DFT results

TiAuGa [F-43m] | r2SCAN | atomic volume: 18.4 A^3/atom